First-principles data

alpha-cristobalite SiO2 (101) surface carrying 4.9 × 10¹⁴ single silanols/cm², band of the antisymmetric Ga-C stretch of CH3 bonded to Ga (one mode per cell) at the reacting site after the step O-SiMe3* + GaMe3 → O-GaMe2* + SiMe4 (earlier: SiMe3(NMe2) binds at O-H and loses NMe2 as HNMe2), computational cell 1.6 nm² in area; rev-vdW-DF2 (remark: not checked against measurements; the product may have lower forms); infrared intensity (per cell, field normal to the surface): 5.6 km/mol